Simulation summary

Calculations on 4H-SiC (input structure: variant 2 in space group P63mc) with PBE (remark: doubtful: it includes the strain energy of another functional's geometry) yield an energy relative to the P63mc (form 1) phase of 0.36 meV per atom.